Computed values

At the hybrid DFT (HSE06) level, Nb6GaSn (Pm-3) (remark: doubtful: it includes the strain energy of another functional's geometry) shows a ΔHf of -0.25 eV atom⁻¹.